a two-atom system of uncharged P and Au in free space (collision treated classically, repulsive wall only, lowest state found, as a function of relative translational energy) was studied in scalar-relativistic Hartree-Fock (remark: not checked against measurements), where its diffusion cross-section Q⁽¹⁾ at E = 100 eV equals 4.08 Å², its diffusion cross-section Q⁽¹⁾ at E = 300 eV equals 2.58 Å², its diffusion cross-section Q⁽¹⁾ at E = 1000 eV equals 1.38 Å² and its diffusion cross-section Q⁽¹⁾ at E = 3000 eV equals 0.697 Å².